Within PBEsol on HSE06 geometries, Ge on Si's site next to N on O's site in α-quartz SiO2 (P3221) (charge 0, spin 1/2, about C1 symmetry, nucleus: Si with 3 O at 1.60 to 1.61 Å and 1 N at 1.71 Å, 1.71 Å from the atom with the most spin) is found to have a spin density integrated over the atom's Voronoi cell of 0.008 electrons.

the reaction TiI4* → TiI3* + I* on Al-terminated γ-TiAl(110) was studied in RPBE//rev-vdW-DF2 (remark: may include the slab's own magnetism; DFT didn't follow the whole path), where its TS energy vs. gas-phase reactant equals 0.05 eV.